Simulation summary

Rb4PCl in Pmn21; PBE (remark: doubtful: the gap is so narrow that the bands may be crossed or inverted); calculated direct band gap: 0.153 eV
HfSSe in R3m, no. 160, two-dimensional crystal, 4 monolayers; PBE+D3(BJ) (remark: doubtful: the gap is so narrow that the bands may be crossed or inverted); calculated direct band gap: 0.597 eV